Computed values

diffusion of the interstitial N along the coincidence interface of Al3Sc(111) with N-terminated wurtzite AlN(000-1), surface cell ratio 4:13, misorientation 13.9°, ε1 = 3.2% and ε2 = 3.2% in AlN by r²SCAN (remark: this method missed its lab check; an idealized interface) → E_segr vs the same defect in bulk Al3Sc (<0 = bound) -1.56 eV